{"formula": "orthorhombic Sb2TeY3", "sg": "Immm", "xc": "Meep, on r2SCAN+rVV10", "wire-grid ER (248 nm) [dB]": 32.8, "wire-grid pass-axis transmission (248 nm) [%]": 45}